{"compound": "Mo-doped β-Ga2O3 (C2/m, 4.17% of Ga sites substituted, 1.6×10²¹ cm⁻³)", "system": "periodic array of neutral dopants, site beside 6 O, at the undoped r2SCAN lattice, no spin-orbit coupling", "method": "HSE06 on r2SCAN geometries", "remark": "not checked against measurements", "dopant scattering strength for electrons 1.21 eV from the band edge at scattering vector 0.67 Å⁻¹, as rms matrix element times cell volume [eV Å³]": 48}
{"compound": "SiGe (F-43m) with Sn on 1.56% of the Ge sites (3.7×10²⁰ cm⁻³)", "system": "ordered alloy, periodic array of neutral dopants, at the undoped r2SCAN lattice, no spin-orbit coupling", "method": "TASK on r2SCAN geometries", "remark": "not checked against measurements", "dopant scattering strength for electrons 0.04 eV from the band edge at scattering vector 0.57 Å⁻¹, as rms matrix element times cell volume [eV Å³]": 14}
{"compound": "In2O3 (Ia-3) doped with hydrogen to 9.5×10²⁰ cm⁻³ (2.08% of the oxygen sites)", "system": "periodic array of neutral dopants, at the undoped r2SCAN lattice, no spin-orbit coupling", "method": "LAK on r2SCAN geometries", "remark": "not checked against measurements", "dopant scattering strength for electrons 1.21 eV from the band edge at scattering vector 0.62 Å⁻¹, as rms matrix element times cell volume [eV Å³]": 160}
{"compound": "I-doped ZnO (P63mc, 6.25% of O sites substituted, 2.6×10²¹ cm⁻³)", "system": "periodic array of neutral dopants, at the undoped r2SCAN lattice, no spin-orbit coupling", "method": "DFT (r2SCAN)", "remark": "not checked against measurements", "dopant scattering strength for electrons 1.05 eV from the band edge at scattering vector 0.60 Å⁻¹, as rms matrix element times cell volume [eV Å³]": 100}
{"compound": "β-Ga2O3 (C2/m) with Cl on 2.78% of the O sites (1.6×10²¹ cm⁻³)", "system": "periodic array of neutral dopants, site beside 3 Ga (1 of them tetrahedral), at the undoped r2SCAN lattice, site symmetry m, no spin-orbit coupling", "method": "TASK on r2SCAN geometries", "remark": "not checked against measurements", "dopant scattering strength for electrons 1.21 eV from the band edge at scattering vector 0.67 Å⁻¹, as rms matrix element times cell volume [eV Å³]": 36}
{"compound": "InGaZnO4:H (R3m, 6.25% substitution on the O site, [H] = 3.1×10²¹ cm⁻³)", "system": "crystal with Ga and Zn in separate layers, periodic array of neutral dopants, site beside 1 Ga and 3 Zn, at the undoped r2SCAN lattice, no spin-orbit coupling", "method": "HSE06 on r2SCAN geometries", "remark": "not checked against measurements", "dopant scattering strength for electrons 2.69 eV from the band edge at scattering vector 1.12 Å⁻¹, as rms matrix element times cell volume [eV Å³]": 140}
{"compound": "4H-SiC (P63mc) with P on 2.78% of the C sites (1.3×10²¹ cm⁻³)", "system": "periodic array of neutral dopants, site beside 4 Si (hexagonal), at the undoped r2SCAN lattice, site symmetry 3m, no spin-orbit coupling", "method": "HSE06 on r2SCAN geometries", "remark": "not checked against measurements; another form is close in energy, and other methods may prefer it", "dopant scattering strength for electrons 0.40 eV from the band edge at scattering vector 0.79 Å⁻¹, as rms matrix element times cell volume [eV Å³]": 44}
{"compound": "Ge (Fd-3m) with P on 0.781% of the Ge sites (3.4×10²⁰ cm⁻³)", "system": "periodic array of neutral dopants, at the undoped r2SCAN lattice, no spin-orbit coupling, conduction band edge taken at L", "method": "HSE06 on r2SCAN geometries", "remark": "not checked against measurements", "dopant scattering strength for electrons 0.02 eV from the band edge at scattering vector 0.96 Å⁻¹, as rms matrix element times cell volume [eV Å³]": 160}
{"compound": "4H-SiC (P63mc) with N on 2.08% of the Si sites (1.0×10²¹ cm⁻³)", "system": "periodic array of neutral dopants, site beside 4 C (hexagonal), at the undoped r2SCAN lattice, site symmetry 3m, no spin-orbit coupling", "method": "HSE06 on r2SCAN geometries", "remark": "not checked against measurements; another form is close in energy, and other methods may prefer it", "dopant scattering strength for electrons 0.00 eV from the band edge at scattering vector 1.18 Å⁻¹, as rms matrix element times cell volume [eV Å³]": 27}
{"compound": "β-Ga2O3 (C2/m) with Br on 2.78% of the O sites (1.6×10²¹ cm⁻³)", "system": "periodic array of neutral dopants, site beside 3 Ga (1 of them tetrahedral), at the undoped r2SCAN lattice, no spin-orbit coupling", "method": "LAK on r2SCAN geometries", "remark": "not checked against measurements; forms that distort the whole host were lower", "dopant scattering strength for electrons 1.21 eV from the band edge at scattering vector 0.67 Å⁻¹, as rms matrix element times cell volume [eV Å³]": 54}
{"compound": "GaN (P63mc) with Si on 2.78% of the Ga sites (1.2×10²¹ cm⁻³)", "system": "periodic array of neutral dopants, at the undoped r2SCAN lattice, no spin-orbit coupling", "method": "DFT (r2SCAN)", "remark": "not checked against measurements", "dopant scattering strength for electrons 1.21 eV from the band edge at scattering vector 0.61 Å⁻¹, as rms matrix element times cell volume [eV Å³]": 24}
{"compound": "In2O3 (Ia-3) doped with aluminum to 9.5×10²⁰ cm⁻³ (3.12% of the indium sites)", "system": "periodic array of neutral dopants, site beside 6 O, at the undoped r2SCAN lattice, site symmetry -3, no spin-orbit coupling", "method": "LAK on r2SCAN geometries", "remark": "not checked against measurements; another form is close in energy, and other methods may prefer it", "dopant scattering strength for electrons 1.21 eV from the band edge at scattering vector 0.62 Å⁻¹, as rms matrix element times cell volume [eV Å³]": 22}
{"compound": "3C-SiC:Ge (F-43m, [Ge] = 1.5×10²¹ cm⁻³, 3.12% of C sites)", "system": "periodic array of neutral dopants, at the undoped r2SCAN lattice, no spin-orbit coupling", "method": "DFT (r2SCAN)", "remark": "not checked against measurements", "dopant scattering strength for electrons 0.00 eV from the band edge at scattering vector 1.44 Å⁻¹, as rms matrix element times cell volume [eV Å³]": 60}
{"compound": "InAs (F-43m) with a substitutional scandium concentration of 1.1×10²¹ cm⁻³ (6.25% of the indium sublattice)", "system": "periodic array of neutral dopants, at the undoped r2SCAN+rVV10 lattice, no spin-orbit coupling", "method": "DFT (r2SCAN)", "remark": "not checked against measurements", "dopant scattering strength for electrons 1.19 eV from the band edge at scattering vector 1.03 Å⁻¹, as rms matrix element times cell volume [eV Å³]": 93}
{"compound": "monoclinic β-Ga2O3 (C2/m) with 2.5% of the Ga atoms replaced by Ti (9.5×10²⁰ cm⁻³)", "system": "periodic array of neutral dopants, site beside 6 O, at the undoped r2SCAN lattice, no spin-orbit coupling", "method": "DFT (r2SCAN)", "remark": "not checked against measurements; dopant states pin the Fermi level, so the carrier count is an estimate", "dopant scattering strength for electrons 1.19 eV from the band edge at scattering vector 0.67 Å⁻¹, as rms matrix element times cell volume [eV Å³]": 31}
{"compound": "ZnO (P63mc) with Zr on 1.39% of the Zn sites (5.9×10²⁰ cm⁻³)", "system": "periodic array of neutral dopants, at the undoped r2SCAN lattice, no spin-orbit coupling", "method": "DFT (r2SCAN)", "remark": "not checked against measurements", "dopant scattering strength for electrons 0.54 eV from the band edge at scattering vector 0.40 Å⁻¹, as rms matrix element times cell volume [eV Å³]": 63}
{"compound": "F-43m InAs containing 2.8×10²⁰ cm⁻³ of Se_As defects (1.56% of As sites)", "system": "periodic array of neutral dopants, at the undoped r2SCAN+rVV10 lattice, no spin-orbit coupling", "method": "DFT (r2SCAN)", "remark": "not checked against measurements", "dopant scattering strength for electrons 1.25 eV from the band edge at scattering vector 0.45 Å⁻¹, as rms matrix element times cell volume [eV Å³]": 68}
{"compound": "InAs (F-43m) with Bi on 6.25% of the As sites (1.1×10²¹ cm⁻³)", "system": "periodic array of neutral dopants, at the undoped r2SCAN+rVV10 lattice, no spin-orbit coupling", "method": "TASK on r2SCAN geometries", "remark": "not checked against measurements", "dopant scattering strength for electrons 1.19 eV from the band edge at scattering vector 1.03 Å⁻¹, as rms matrix element times cell volume [eV Å³]": 23}
{"compound": "carbon-doped Si3Ge (P-4m2) containing 3.8×10²⁰ cm⁻³ of substitutional C_Ge (3.12% of that sublattice)", "system": "ordered alloy, periodic array of neutral dopants, at the undoped r2SCAN lattice, no spin-orbit coupling", "method": "TASK on r2SCAN geometries", "remark": "not checked against measurements", "dopant scattering strength for electrons 0.21 eV from the band edge at scattering vector 0.57 Å⁻¹, as rms matrix element times cell volume [eV Å³]": 31}
{"compound": "InGaZnO4 (R3m) with Y on 25% of the Ga sites (3.1×10²¹ cm⁻³)", "system": "crystal with Ga and Zn in separate layers, periodic array of neutral dopants, at the undoped r2SCAN lattice, no spin-orbit coupling", "method": "LAK on r2SCAN geometries", "remark": "not checked against measurements", "dopant scattering strength for electrons 2.69 eV from the band edge at scattering vector 1.12 Å⁻¹, as rms matrix element times cell volume [eV Å³]": 81}
{"compound": "InGaZnO4:Si (R3m, 11.1% substitution on the Zn site, [Si] = 1.4×10²¹ cm⁻³)", "system": "crystal with Ga and Zn in separate layers, periodic array of neutral dopants, at the undoped r2SCAN lattice, no spin-orbit coupling", "method": "LAK on r2SCAN geometries", "remark": "not checked against measurements", "dopant scattering strength for electrons 1.51 eV from the band edge at scattering vector 0.73 Å⁻¹, as rms matrix element times cell volume [eV Å³]": 13}
{"compound": "Si3Ge (P-4m2) with C on 2.08% of the Si sites (7.5×10²⁰ cm⁻³)", "system": "ordered alloy, periodic array of neutral dopants, site beside 4 Si, at the undoped r2SCAN lattice, site symmetry -42m, no spin-orbit coupling", "method": "LAK on r2SCAN geometries", "remark": "not checked against measurements; another form is close in energy, and other methods may prefer it", "dopant scattering strength for electrons 0.21 eV from the band edge at scattering vector 0.57 Å⁻¹, as rms matrix element times cell volume [eV Å³]": 49}
{"compound": "SnO2 (P42/mnm) doped on the Sn site at an atomic ratio Hf/(Hf + Sn) = 3.12% (8.6×10²⁰ cm⁻³)", "system": "periodic array of neutral dopants, at the undoped r2SCAN lattice, no spin-orbit coupling", "method": "LAK on r2SCAN geometries", "remark": "not checked against measurements", "dopant scattering strength for electrons 1.28 eV from the band edge at scattering vector 0.66 Å⁻¹, as rms matrix element times cell volume [eV Å³]": 61}
{"compound": "Hf-doped InGaZnO4 (R3m, 6.25% of In sites, 7.7×10²⁰ cm⁻³)", "system": "crystal with Ga and Zn in separate layers, periodic array of neutral dopants, at the undoped r2SCAN lattice, site symmetry 3m, no spin-orbit coupling", "method": "LAK on r2SCAN geometries", "remark": "not checked against measurements; another form is close in energy, and other methods may prefer it", "dopant scattering strength for electrons 1.09 eV from the band edge at scattering vector 0.60 Å⁻¹, as rms matrix element times cell volume [eV Å³]": 37}
{"compound": "SnO2 (P42/mnm) doped on the O site at an atomic ratio H/(H + O) = 1.04% (5.7×10²⁰ cm⁻³)", "system": "periodic array of neutral dopants, at the undoped r2SCAN lattice, no spin-orbit coupling", "method": "DFT (r2SCAN)", "remark": "not checked against measurements", "dopant scattering strength for electrons 1.07 eV from the band edge at scattering vector 0.57 Å⁻¹, as rms matrix element times cell volume [eV Å³]": 210}
{"compound": "antimony-doped Si3Ge (P-4m2) containing 3.8×10²⁰ cm⁻³ of substitutional Sb_Ge (3.12% of that sublattice)", "system": "ordered alloy, periodic array of neutral dopants, at the undoped r2SCAN lattice, no spin-orbit coupling", "method": "DFT (r2SCAN)", "remark": "not checked against measurements", "dopant scattering strength for electrons 0.21 eV from the band edge at scattering vector 0.57 Å⁻¹, as rms matrix element times cell volume [eV Å³]": 3}
{"compound": "4H-SiC (P63mc) with Ge on 0.781% of the C sites (3.8×10²⁰ cm⁻³)", "system": "periodic array of neutral dopants, site beside 4 Si (quasi-cubic), at the undoped r2SCAN lattice, site symmetry 3m, no spin-orbit coupling", "method": "LAK on r2SCAN geometries", "remark": "not checked against measurements; another form is close in energy, and other methods may prefer it", "dopant scattering strength for electrons 0.00 eV from the band edge at scattering vector 1.18 Å⁻¹, as rms matrix element times cell volume [eV Å³]": 21}
{"compound": "In2O3 (Ia-3) doped with tantalum to 9.5×10²⁰ cm⁻³ (3.12% of the indium sites)", "system": "periodic array of neutral dopants, site beside 6 O, at the undoped r2SCAN lattice, site symmetry 2, no spin-orbit coupling", "method": "DFT (r2SCAN)", "remark": "not checked against measurements; another form is close in energy, and other methods may prefer it", "dopant scattering strength for electrons 1.21 eV from the band edge at scattering vector 0.62 Å⁻¹, as rms matrix element times cell volume [eV Å³]": 26}
{"compound": "3C-SiC:Sb (F-43m, [Sb] = 1.5×10²¹ cm⁻³, 3.12% of C sites)", "system": "periodic array of neutral dopants, at the undoped r2SCAN lattice, no spin-orbit coupling", "method": "TASK on r2SCAN geometries", "remark": "not checked against measurements", "dopant scattering strength for electrons 0.00 eV from the band edge at scattering vector 1.44 Å⁻¹, as rms matrix element times cell volume [eV Å³]": 150}
{"compound": "monoclinic β-Ga2O3 (C2/m) with 1.67% of the O atoms replaced by F (9.5×10²⁰ cm⁻³)", "system": "periodic array of neutral dopants, site beside 3 Ga (1 of them tetrahedral), at the undoped r2SCAN lattice, site symmetry m, no spin-orbit coupling", "method": "HSE06 on r2SCAN geometries", "remark": "not checked against measurements; another form is close in energy, and other methods may prefer it", "dopant scattering strength for electrons 1.19 eV from the band edge at scattering vector 0.67 Å⁻¹, as rms matrix element times cell volume [eV Å³]": 59}
{"compound": "Ga-doped ZnO (P63mc, 6.25% of Zn sites substituted, 2.6×10²¹ cm⁻³)", "system": "periodic array of neutral dopants, at the undoped r2SCAN lattice, no spin-orbit coupling", "method": "HSE06 on r2SCAN geometries", "remark": "not checked against measurements", "dopant scattering strength for electrons 1.05 eV from the band edge at scattering vector 0.60 Å⁻¹, as rms matrix element times cell volume [eV Å³]": 59}
{"compound": "bulk SnO2 (P42/mnm) in which Se substitutes for 2.08 mol% of the O (dopant density 1.1×10²¹ cm⁻³)", "system": "periodic array of neutral dopants, at the undoped r2SCAN lattice, site symmetry m, no spin-orbit coupling", "method": "TASK on r2SCAN geometries", "remark": "not checked against measurements; another form is close in energy, and other methods may prefer it", "dopant scattering strength for electrons 1.50 eV from the band edge at scattering vector 0.65 Å⁻¹, as rms matrix element times cell volume [eV Å³]": 46}